First-principles data

Within DFT-LDA, BaSrTi2O6 (P4/mmm) (+1.5% biaxial strain in the (001) plane) is found to have a strain normal to the (001) plane of -0.909 %. TiNbN<sub>2</sub> (P4/mmm) (-0.8% equibiaxial strain in (001)) was studied in DFT (PBEsol), where its strain normal to the (001) plane equals 0.383 %. Ti<sub>2</sub>AgCu (P4mm) (-0.75% equibiaxial strain in (001)) was studied in DFT (PBE), where its strain normal to the (001) plane equals 1.055 %. Within DFT (PBE), cassiterite (SnO<sub>2</sub>) (+1% equibiaxial strain in (001)) is found to have a strain normal to the (001) plane of -0.651 %. K<sub>2</sub>OsCl<sub>5</sub>Br (I4mm) (+1.5% equibiaxial strain in (001)) was studied in DFT (PBE), where its strain normal to the (001) plane equals -1.649 %. Within DFT (PBEsol), FePt<sub>3</sub> (P4/mmm) (+0.75% equibiaxial strain in (001)) is found to have a strain normal to the (001) plane of -0.910 %. Fe<sub>9</sub>PtPd<sub>2</sub> (P4/mmm) (+1% equibiaxial strain in (001)) was studied in DFT (PBEsol), where its strain normal to the (001) plane equals -1.807 %. Cu6InSn (P4/mmm) (-1% biaxial strain in the (001) plane) was studied in DFT (PBE), where its strain normal to the (001) plane equals 1.153 %. Au3Cu2Ag3 (P-4m2) (+1.5% biaxial strain in the (001) plane) was studied in DFT (PBE), where its strain normal to the (001) plane equals -2.222 %. TiPd<sub>2</sub>Zn (P4/mmm) (+3% equibiaxial strain in (001)) was studied in DFT (PBEsol), where its strain normal to the (001) plane equals -2.224 %. Within DFT (PBEsol), InNaO (P4/mmm) (-2.4% equibiaxial strain in (001)) is found to have a strain normal to the (001) plane of 0.481 %. Within DFT (PBE), Mn<sub>3</sub>Co<sub>3</sub>Pt<sub>2</sub> (P4mm) (-2% equibiaxial strain in (001)) (remark: not the ground state) is found to have a strain normal to the (001) plane of 2.344 %. TiNbRu<sub>4</sub>Al<sub>2</sub> (P4/mmm) (+2% equibiaxial strain in (001)) was studied in r2SCAN meta-GGA, where its strain normal to the (001) plane equals -1.490 %. Within r2SCAN meta-GGA, LaPbAlTiO<sub>6</sub> (P4<sub>2</sub>/mmc) (-3% equibiaxial strain in (001)) is found to have a strain normal to the (001) plane of 2.706 %. ZrCuSi<sub>2</sub> (P4/nmm) (-1% equibiaxial strain in (001)) was studied in r2SCAN meta-GGA, where its strain normal to the (001) plane equals 0.954 %. Within DFT (PBE), Cu2InGaS4 (I-4) (-1.5% biaxial strain in the (001) plane) is found to have a strain normal to the (001) plane of 1.808 %.